First-principles data

A neutral Se vacancy defect (Vac<sub>Se</sub>) (site 3 of 3) in a sheet of TiHf<sub>3</sub>S<sub>5</sub>Se<sub>3</sub> (36-atom cell) was studied in LDA, where its electron work function equals 5.28 eV.

A 2D sheet of trigonal FeTaTe<sub>2</sub> in #156 (3 layers) was studied in r2SCAN+rVV10, where its electron work function equals 4.40 eV.

Within HISS, monoclinic CuMg<sub>3</sub>Sr(001) in #11 (13.7 Å film) is found to have an electron work function of 3.63 eV.

Within rev-vdW-DF2, orthorhombic W<sub>4</sub>VSi<sub>10</sub>(001) in #69 (11.3 Å film) is found to have an electron work function of 4.59 eV.

Within r²SCAN, orthorhombic Pd<sub>3</sub>Co<sub>4</sub>(110) in #71 (10.5 Å film) is found to have an electron work function of 4.89 eV.

Within PBEsol, the (100) surface of Ir3Zn7 in C2/m (20.0 Å film) is found to have an electron work function of 4.88 eV.

tetragonal Ni<sub>2</sub>Sc<sub>3</sub>Mg(110) in #123 (8.9 Å film) was studied in HSE06, where its electron work function equals 3.40 eV.

tetragonal MoWTa<sub>4</sub>(110) in #123 (6.8 Å film) was studied in HSE12s+SOC, where its electron work function equals 4.83 eV.

orthorhombic CoNbGe(010) in #62 (5.6 Å film) was studied in r2SCAN+rVV10, where its electron work function equals 4.62 eV.

Within r2SCAN+SOC, tetragonal IrMg<sub>2</sub>Si<sub>2</sub>(100) in #127 (12.4 Å film) is found to have an electron work function of 4.11 eV.

orthorhombic CuNiYLa(110) in #38 (8.5 Å film) was studied in r²SCAN, where its electron work function equals 2.46 eV.

tetragonal Pd<sub>4</sub>RhY<sub>5</sub>(110) in #123 (4.9 Å film) was studied in HSE06, where its electron work function equals 2.93 eV.